Calculated properties

Ba4Br6O (P63mc) by GGA-PBEsol → calculated widest gap near the Fermi level 4.393 eV, calculated gap between filled and empty levels 4.393 eV
Ga5MoSc2 (I4mm) by r2SCAN meta-GGA → density of states within about 0.2 eV of the Fermi level 0.412 states/eV per atom
(10-11)-oriented PPt6Y2 surface (R-3m), 14.0 Å film by r2SCAN+SOC → calculated band gap 0.0 eV
GaMnZn11 (Cm) by PBEsol+DMFT → largest lasting moment of a d shell in the paramagnet 1.964 μB, largest instantaneous moment of a d shell 2.579 μB, mass enhancement of the quasiparticles 2.764
Pt3Ti2Zn2 (R-3m) by GGA-PBEsol (remark: without LO-TO splitting) → highest zone-center phonon 266 cm⁻¹
As3Ga2In5P4 (Cm), S incorporated on the P sublattice (S_{P}) (site 3 of 4), 1 in 12 by PBEsol+D3(BJ) (remark: doubtful: it includes the strain energy of another functional's geometry) → substitution energy -0.2 eV
(001)-oriented Mo8TaW2 surface (C2/m), 5.9 Å film by HSE06 hybrid DFT → work function 3.8 eV
MoSe2Te2V (Pm), 2D form, 3 layers by rVV10 → cleavage energy 0.5 J/m²